Computed values

When In4Pt3Cs2Sb (space group R-3m, No. 166) is calculated with r2SCAN+rVV10, the formation energy is -0.33 eV per atom.
When Co2AlB2 (space group Cmmm) is calculated with DFT (r2SCAN), the shear modulus is 118 GPa and the Young's modulus is 303 GPa.